DFT results

According to WC, ScSH (space group P-6m2, #187) has a volume of 12 Å³ per atom.
At the PBEsol level, N substituting for O (site 4 of 5) in Na2H4NiSe2O10 (space group P-1) (1 in 20) (remark: doubtful) shows a calculated widest gap near the Fermi level of 1.066 eV.
At the r2SCAN+SOC level, Al_Pt^× (next to 8 Al and 2 Ir) in IrPt2CuAl8 (space group C222, #21) (36 atoms per supercell, pure elements as reference) (remark: doubtful: it includes the strain energy of another functional's geometry) shows a defect formation energy of 1.4 eV.
According to r2SCAN+D3(BJ)-ATM, Si_As in AsSBr (space group P2_1/m, #11) (sublattice concentration 1/8) has a net spin moment of the cell of 1 μB and a largest spin moment on one atom of 0.304 μB.